{"compound": "YPdSn", "space_group": "P-62m, hexagonal", "method": "hybrid DFT (HSE06)", "bulk modulus B [GPa]": 101}